Computed values

Fe4Rh3Pd [Im-3m] / DFT (r2SCAN) / volumetric mass density: 9.76 g/cm^3 / E_compound − E_competing phases: 43 meV per atom / cohesion energy: 5.06 eV atom⁻¹ / electronic DOS g(EF): 0.83 per eV per atom
SrCaRu2Os2As4 [No. 21] / DFT (r2SCAN) / compression modulus: 77 GPa
CuFeTeS [No. 156] / DFT (r2SCAN) / compression modulus: 64 GPa
CeCoPN [No. 129] / r²SCAN+rVV10 / formation energy per atom: -1.22 eV atom⁻¹
ZrNbCo4Sn2 (112) [No. 123] / r²SCAN+rVV10 / work function: 4.48 eV
BaLaNbVO6 [No. 148] / hybrid DFT (HSE06) / max. atomic moment: 2.08 Bohr magnetons / μ_0M_s: 0.00 T / FM stabilisation energy against the most favourable competing order: -32 meV per magnetic atom
Fe3NS2 [I-4m2] / DFT (r2SCAN) / formation energy per atom: -0.34 eV atom⁻¹
CuFeO(AsO4) [No. 15] / hybrid DFT (HSE06) / formation energy per atom: -1.26 eV atom⁻¹
Co3Ga2 [No. 139] / r²SCAN+rVV10 / ω_max(Γ) without LO-TO splitting: 258 cm-1
Co3MoN4 [No. 215] / DFT (PBEsol) / compression modulus: 259 GPa
Ba4LaNi3O12 [R-3m] / DFT (r2SCAN) / net magnetic moment μ: 0.05 Bohr magnetons per atom
Cu8W3MoTc4O24 [No. 148] / r²SCAN+U / ΔE = E(FM) − E(lowest order, noncollinear included): 70 meV per magnetic atom